DFT results

Within LDA, YGe₂ (space group I4₁/amd) ((001) biaxial strain, ε = -2%) is found to have a volume of 19.9 Å³/atom.